DFT results

- F impurity at the Sigma 3 (111) symmetric tilt boundary about [1-10] in bcc W, one impurity atom per 0.70 nm²: PBEsol (remark: the same calculation in r2SCAN missed its lab check) E_seg,min (from a bulk W substitutional site, negative if bound) -2.79 eV